Ni3Fe2Ca [P6/mmm]
functional: r²SCAN
computed VBM–CBM gap: 0.00 eV

RuBaP2O7 [P2_1/c]
functional: HSE
computed VBM–CBM gap: 3.70 eV